Calculated properties

rev-vdW-DF2//r²SCAN+rVV10 gives the etch step (*O)2Si(OH)2 + HF(g) + HF(g) → (*O)SiF(OH)2 + *OH + HF(g) (HF breaking the Si-O back bond, with a second HF as the proton's relay) on α-quartz SiO$_{2}$(0001) with 9.7 geminal OH groups per nm² (1.44 nm^2 surface supercell) (remark: not checked against measurements) a coadsorption energy of the two molecules before reaction (negative = bound) of -1.10 eV, a net reaction energy including product desorption, relative to the separated reactants of 0.51 eV, an overall reaction energy at the most favorable site found, separated reactants to separated products of -0.15 eV and a reaction energy to the adsorbed products, referenced to the separated reactants, excluding desorption of 0.12 eV. RPBE ΔSCF on r²SCAN+rVV10 geometries gives an O atom (bonded to H and C, and to Mo of the surface) of intact adsorbed CF3COOH on Mo(110) (clean surface) (0.89 nm⁻² coverage) (remark: not checked against measurements) a ΔBE(O 1s) vs. O bonded to H and C in CF$_{3}$COOH(g), bare-surface work function added of -3.42 eV. r²SCAN predicts that an O atom (bonded to 1 In and 2 Ga at 1.85 to 2.21 Å) in amorphous In-Ga-Zn oxide (In:Ga:Zn = 4:2:3) (defect-free, quenched sample 2) (remark: such values missed their lab check; a learned potential made the glass) has a C_Q(¹⁷O) of 4.72 MHz and an EFG asymmetry parameter η of 0.47. GGA-PBEsol predicts that antipolar orthorhombic Pbca Hf$_{0.5}$Zr$_{0.5}$O$_{2}$ with a calcium cation fraction of 3.12% and a compensating oxygen-vacancy concentration of 1.56% of O sites (Zr$_{16}$Hf$_{15}$CaO$_{63}$ SQS supercell, one configuration, matched to the polar phase's (111) plane at +3% biaxial strain, own lowest-energy orientation) (remark: not checked against measurements) has a ΔE vs. polar Pca21 film of 3.5 meV per formula unit. LAK on r²SCAN geometries predicts that an O vacancy (charge +1; the missing O was bonded to 3 In; nearest metals In at 2.0 Å, In at 2.2 Å, In at 2.3 Å, Ga at 3.3 Å and Ga at 3.7 Å) in amorphous InGaZnO4 of low density (4.75 g/cm³) (remark: not checked against measurements; a learned potential made the glass; this form is never the stable one in HSE06) has a square root of the second central moment of the full EPR spectrum due to In, Ga and H hyperfine interactions of 270.7 mT, an RMS field spread σ$_{B}$ of the whole In, Ga and H EPR hyperfine pattern about its center of gravity (largest single-nucleus contribution excluded) of 46.0 mT and a spin participation ratio (as a fraction of a cell of about 170 atoms) of 0.052. HSE06 on r²SCAN+rVV10 geometries gives Hf$_{0.5}$Zr$_{0.5}$O$_{2}$ (Pca2₁) doped with Ti at 6.25% of the cation sublattice ((111)-oriented film at +3% epitaxial strain, biaxial, one Hf$_{15}$Zr$_{15}$Ti$_{2}$O$_{64}$ special quasirandom structure, uniform switching through the Pbcm phase, oxygen ions passing through the cation planes) (remark: not checked against measurements) a transition-state energy for polarization switching, relative to the initial polar state of 212.4 meV per formula unit. r²SCAN predicts that P trapped at a vacancy of Al in CuAl2 (I4/mcm) (P next to 2 Cu and 4 Al, including the vacancy's formation, P taken from PH3 with release of H2, removed Al referred to the pure element) (remark: not checked against measurements) has a solution energy without ZPE correction of 0.58 eV and a solution energy E$_{sol}$ including zero-point energy of 0.38 eV. r²SCAN gives strontium-doped ZrO$_{2}$, monoclinic P21/c polymorph, 3.12% cation-site substitution, 1.56% of O sites vacant as compensation (Zr$_{31}$SrO$_{63}$ SQS supercell, one configuration, matched to the polar phase's (111) plane at +1% biaxial strain, own lowest-energy orientation) (remark: not checked against measurements) a ΔE vs. polar Pca21 film of 24.7 meV per formula unit.